DFT results

HSEsol run on PbIn2O4 [Fd-3m] finished: computed band gap Eg = 3.0 eV
HISS run on BaCaPb [P4/nmm] finished: computed band gap Eg = 0.7 eV
DFT-HSE06 run on Rh3CoCu6Al2 [Cm] finished: computed band gap Eg = 0.0 eV
r²SCAN0 run on GaIn5As3Sb3 [Pmm2], +3.6% strain applied along the [100] axis (remark: doubtful) finished: computed band gap Eg = 0.9 eV
DFT-HSE06 run on CuAl6 [C2/m], at 15 GPa finished: computed band gap Eg = 0.0 eV
DFT-HSE06 run on LaGd5IrSe2 [Amm2] finished: computed band gap Eg = 0.0 eV
HSE03 run on Ba4SbTe2I [Fmmm] finished: computed band gap Eg = 1.0 eV
DFT-r2SCAN run on PtMo2Si2 [C2/m], in the unit cell of CoMo2Si2 finished: computed band gap Eg = 0.0 eV